Compound, Case, Functional, Remark, Result
interfacial S-vacancy–NH complex at the a-SiO2/1L-MoS2 interface, 1.5 Å into the monolayer MoS2 from interface 1, HSE06+D3(BJ), one site in one model; a broken-symmetry spin state; not checked against measurements, binding energy (positive if bound) relative to a free NH radical (Fermi level at the CBM of monolayer MoS2) 5.85 eV
V_O+NH defect near the interface of orthorhombic-phase Hf0.5Zr0.5O2(100) on amorphous SiO2, 0.3 Å into the orthorhombic Hf0.5Zr0.5O2 from interface 1, HISS, one site in one model; not checked against measurements, "E_B vs. free NH radical, positive if bound, constant charge +1 4.31 eV; E_B vs. free NH radical, positive if bound, constant charge 0 6.50 eV; E_B vs. free NH radical, positive if bound, constant charge -1 6.14 eV; binding energy (positive if bound) relative to a free NH radical (Fermi level at mid-gap of orthorhombic Hf0.5Zr0.5O2) 3.86 eV; binding energy (positive if bound) relative to a free NH radical (Fermi level at the CBM of orthorhombic Hf0.5Zr0.5O2) 5.49 eV"